Computed values

LiPbMnO4 (Imma) by r2SCAN+U => V/N 12.4 Å^3/atom
Ta4CuP (P4/mcc) by r2SCAN => ε2^inter(0.5 eV) 65, ε2^inter(0.75 eV) 36, ε2^inter(1 eV) 32, ε2^inter(1.25 eV) 28, ε2^inter(1.5 eV) 29, ε2^inter(2 eV) 27
trigonal Zn4MnTe5 (P3m1, #156) by r2SCAN+rVV10 => number of electrons in occupied 3d states per Zn atom 10, mean energy of the filled zinc 3d states measured from the valence band edge -7.06 eV, number of electrons in occupied 3d states per Mn atom 5.4, mean energy of the filled manganese 3d states measured from the valence band edge -3.15 eV, number of electrons in occupied 5s states per Te atom 1.9, mean energy of the filled tellurium 5s states measured from the valence band edge -11.27 eV
tsumgallite (gallium oxide hydroxide) by r2SCAN => number of electrons in occupied 1s states per H atom 0.3, mean energy of the filled hydrogen 1s states measured from the valence band edge -5.81 eV
RhIrO4 (I41md) by HSE06 => computed bandgap 0.00 eV
monoclinic Cs3NaNp2S6 (C2/m, #12) by HSE06 => computed bandgap 2.56 eV
tetragonal Mg3WIr4 (P4/mmm, #123) by r2SCAN => K0 198 GPa
tetragonal In2Te2S (I41md, #109) by r2SCAN+rVV10 => mean energy of the filled tellurium 5p states measured from the valence band edge -2.27 eV, number of electrons in occupied 3p states per S atom 4.7, mean energy of the filled sulfur 3p states measured from the valence band edge -2.18 eV